Hf2ZrSiO8 [P2, #3] by PBE -> average Si-site bond length (6 nearest neighbors) 1.848 angstrom